Computed values

Calculations on gaseous PdH2 (name: palladium dihydride) with ωB97X-D3(BJ) (remark: a species has a lower, rearranged form) yield a Pd–H interatomic distance (central atom to ligand) of 1.610 Å and a H–Pd–H angle of 134 °.